Compound	Space group	Case	Method	Shortest Ca–Se separation, defect charge 0 [angstrom]	off-center displacement of Ca (charge state 0) [angstrom]
α-GeSe	Pnma	Ca on Ge's site	hybrid DFT (HSE06)	2.88	0.49